First-principles data

formula	symmetry	case	theory	magnetization M [μ_B/atom]
Fe3CoPt2Ni2	Pmmm	uniaxially strained by +1.5% along [100]	DFT (PBEsol)	1.48
Nb2Co8NiAl	P3m1	-	r2SCAN meta-GGA	0.94